DFT results

We ran r2SCAN+D3(BJ) on C6H6N2O2Te [P-1] and found that its m_e* is 2.17 m₀.

When ZrTa2Si2 [P4/mbm] is calculated with MACE-MPA-0 (machine-learned potential), the softest optical mode frequency at q = 0 (negative if unstable) is 79.72 cm-1.

When Zr2RuGe2 [P4/mbm] is calculated with vdW-DF2, the calculated bandgap energy is 0.00 eV.

When Sr2Ga2Bi [Cmmm] is calculated with BLYP, the V/N is 32.0 Å³/atom.

We ran TPSS on 75R-silicon carbide (remark: doubtful: it includes the strain energy of another functional's geometry) and found that its enthalpy of formation is -0.37 eV per atom. Measurements on SiC (phase not stated) find a formation enthalpy of -65.3 kJ/mol (298 K, marked uncertain).

When NiAu4Cu3 [Pmmm] is calculated with LDA, the density of states within about 0.2 eV of the Fermi energy is 0.443 states/eV per atom.

We ran r2SCAN on pyrite-type lead dioxide [Pa-3] ((001) plane strained biaxially by +0.5%) and found that its volumetric mass density is 10.17 g/cm^3, its mean NN distance is 2.192 Å, its shortest Pb–neighbor distance in the first coordination shell is 2.192 Å, its maximum first-shell bond length around lead is 2.205 Å and its perpendicular strain ε_⊥ along the (001) normal is -0.542 %. As measured, unstrained PbO2 (phase not stated) has a density of 9375 kg/m³ (tetragonal).

We ran r2SCAN+SOC on MgSc2Rh [P4/mmm] and found that its density of states within about 0.2 eV of the Fermi energy is 0.697 states/eV per atom.

When ordered Mg0.2Zn0.8Se0.4Te0.6 [R3m] (+1% uniaxial deformation along [11-20]) is calculated with HSE06, the calculated bandgap energy is 1.57 eV.

When NiCuIn2 [P-6m2] is calculated with r2SCAN, the calculated bandgap energy is 0.00 eV.

When In3Ga3PSb5 [Pm] (+0.8% uniaxial deformation along [001]) is calculated with r2SCAN, the lattice constant a is 7.621 Å, the cell parameter along the b axis is 4.401 Å, the lattice parameter c is 10.90 Å, the volumetric mass density is 5.419 g/cm^3, the mean NN distance is 2.631 Å and the shortest Ga–neighbor distance in the first coordination shell is 2.620 Å.

We ran rev-vdW-DF2 on WVS2Se2 [P3m1] and found that its V/N is 18.5 Å³/atom.